{"formula": "hydroxylated monoclinic HfO2(-111), with 2.3 terminal OH, 2.3 bridging OH and 2.3 H2O per nm²", "case": "reaction O-H* + ZrCp(NMe2)3 → O-Zr(C5H5)(NMe2)2* + HNMe2 (first ligand exchange), 1.31 nm² cell", "xc": "rev-vdW-DF2//r2SCAN+rVV10", "remark": "r2SCAN+rVV10 missed its lab check on barriers; includes a rearrangement after desorption", "overall energy barrier including desorption (largest rise from any state to a later one) [eV]": 0.20}